With BEEF-vdW, we obtain for MnCoCu2Te4 (P-42m, #111) a magnetic moment of 0.00 μB per atom.